Calculated properties

| Crystal | System | Theory | Remark | Result |
|---|---|---|---|---|
| amorphous In-Zn-O with In:Zn = 2:1 | O atom (neighbours In at 2.05 Å (which has 4 O), In at 2.16 Å (6 O), In at 2.38 Å (6 O), In at 2.41 Å (6 O); 1.82 Å from the defect) at an O vacancy (charge +2; the missing O was bonded to 3 In; nearest metals In at 2.2 Å, In at 2.4 Å, In at 2.6 Å, In at 3.2 Å and Zn at 3.3 Å), spectral broadening 1 eV, measured ZnO peak used as the energy calibration standard | r2SCAN with half a core hole | such values missed their lab check; a learned potential made the glass | O K-edge onset energy (σ = 0.25 Mb) 530.95 eV; center of gravity of the O K-edge absorption from 528 to 548 eV 538.12 eV; energy of the 1st of 3 peaks in the oxygen K-edge X-ray absorption spectrum 533.5 eV; O K-edge NEXAFS peak energy (2nd peak out of 3) 538.5 eV; photon energy at the 3rd of 3 O K-edge absorption maxima 540.5 eV |
| amorphous In-Ga-Zn-O (In:Ga:Zn = 4:2:3) | O atom (neighbours Zn at 1.96 Å (which has 4 O), In at 2.02 Å (5 O), In at 2.08 Å (5 O)), undefected host, quenched structure no. 5, broadening width 1 eV, energies corrected to reproduce the experimental peak in ZnO | r2SCAN with half a core hole | such values missed their lab check; a learned potential made the glass | O K-edge onset energy (σ = 0.25 Mb) 530.68 eV; center of gravity of the O K-edge absorption from 528 to 548 eV 538.63 eV; energy of the 1st of 3 peaks in the oxygen K-edge X-ray absorption spectrum 532.8 eV; O K-edge NEXAFS peak energy (2nd peak out of 3) 537.3 eV; photon energy at the 3rd of 3 O K-edge absorption maxima 540.2 eV |
| amorphous Ga-Zn-O with Ga:Zn = 2:1 | O atom (of a hydroxyl; neighbours Ga at 1.88 Å (which has 4 O), Ga at 1.88 Å (4 O); H at 1.015 Å; 1.01 Å from the defect) at interstitial H (charge +1; as a hydroxyl; nearest metals Ga at 2.4 Å, Ga at 2.6 Å, Zn at 2.6 Å, Ga at 2.6 Å and Zn at 3.2 Å), spectral broadening 1 eV, measured ZnO peak used as the energy calibration standard | r2SCAN with a full core hole | such values missed their lab check; a learned potential made the glass | O K-edge onset energy (σ = 0.25 Mb) 534.36 eV; center of gravity of the O K-edge absorption from 528 to 548 eV 539.75 eV; energy of the absorption maximum in the single-peaked O K-edge spectrum 539.3 eV |
| amorphous In-Zn-O with In:Zn = 5:1 | mean spectrum of 8 random O atoms, undefected host, quenched structure no. 3, broadening width 1 eV, energies corrected to reproduce the experimental peak in ZnO | LAK with a full core hole on r2SCAN geometries | such values missed their lab check; a learned potential made the glass | O K-edge onset energy (σ = 0.25 Mb) 531.36 eV; center of gravity of the O K-edge absorption from 528 to 548 eV 538.19 eV; energy of the 1st of 2 peaks in the oxygen K-edge X-ray absorption spectrum 533.4 eV; O K-edge NEXAFS peak energy (2nd peak out of 2) 537.7 eV |
| amorphous Ga-Zn-O with Ga:Zn = 5:1 | O atom (neighbours Ga at 1.85 Å (which has 4 O), Ga at 1.86 Å (4 O), Ga at 2.04 Å (5 O)), undefected host, quenched structure no. 7, broadening width 1 eV, energies corrected to reproduce the experimental peak in ZnO | LAK with a full core hole on r2SCAN geometries | such values missed their lab check; a learned potential made the glass | O K-edge onset energy (σ = 0.25 Mb) 532.67 eV; center of gravity of the O K-edge absorption from 528 to 548 eV 538.76 eV; energy of the 1st of 3 peaks in the oxygen K-edge X-ray absorption spectrum 534.4 eV; O K-edge NEXAFS peak energy (2nd peak out of 3) 538.0 eV; photon energy at the 3rd of 3 O K-edge absorption maxima 544.9 eV |
| amorphous Ga-Zn-O with Ga:Zn = 1:1 | O atom (neighbours Ga at 1.87 Å (which has 4 O), Ga at 1.89 Å (4 O), Ga at 1.91 Å (3 O); 2.98 Å from the defect) at an O vacancy (charge 0; the missing O was bonded to 1 Ga and 2 Zn; nearest metals Ga at 1.4 Å, Zn at 1.5 Å, Zn at 1.8 Å, Ga at 3.3 Å and Ga at 3.4 Å), spectral broadening 1 eV, measured ZnO peak used as the energy calibration standard | r2SCAN with a full core hole | such values missed their lab check; a learned potential made the glass | O K-edge onset energy (σ = 0.25 Mb) 532.70 eV; center of gravity of the O K-edge absorption from 528 to 548 eV 538.72 eV; energy of the absorption maximum in the single-peaked O K-edge spectrum 537.5 eV |
| amorphous Ga-Zn oxide (Ga:Zn = 1:2) | O atom (neighbours Zn at 1.93 Å (which has 4 O), Zn at 2.02 Å (4 O), Zn at 2.04 Å (4 O), Ga at 2.11 Å (5 O)), defect-free, quenched sample 7, rearranged to a lower form, 1 eV broadening, energy scale calibrated to ZnO's measured peak | r2SCAN with half a core hole | such values missed their lab check; a learned potential made the glass | O K-edge onset energy (σ = 0.25 Mb) 531.41 eV; center of gravity of the O K-edge absorption from 528 to 548 eV 538.96 eV; energy of the 1st of 4 peaks in the oxygen K-edge X-ray absorption spectrum 533.4 eV; O K-edge NEXAFS peak energy (2nd peak out of 4) 536.5 eV; photon energy at the 3rd of 4 O K-edge absorption maxima 539.4 eV; position of the 4th of 4 absorption peaks at the O K edge 541.7 eV |
| amorphous In-Ga-Zn-O (In:Ga:Zn = 1:3:6) | hydroxyl's O at interstitial H (charge +1) | LAK with a full core hole on r2SCAN geometries | such values missed their lab check; a learned potential made the glass; some sites aren't minima in HSE06; some sites include a lasting rearrangement of the glass | mean O K-edge absorption onset over 31 sites (cross-section threshold 0.25 Mb, 1 eV broadening, calibrated to the measured ZnO peak) 533.62 eV; 31-site minimum of the O K-shell photoabsorption threshold E_th (0.25 Mb crossing, 1 eV smearing, calibrated to the experimental ZnO peak position) 532.77 eV; O K-edge XANES onset energy (maximum across 31 sites, 0.25 Mb cross-section criterion, 1 eV broadening, energy scale aligned with the measured ZnO peak) 534.23 eV; 1σ scatter of the O K-edge XAS onset over 31 sites 0.36 eV; ⟨E_onset⟩ of O K-edge XAS over the 7 sites bound to 1 Ga and 1 Zn (σ = 0.25 Mb, 1 eV smearing, energy scale set by the measured ZnO peak) 533.53 eV; ⟨E_onset⟩ of O K-edge XAS over the 3 sites bound to 1 Ga and 2 Zn (σ = 0.25 Mb, 1 eV smearing, energy scale set by the measured ZnO peak) 533.90 eV |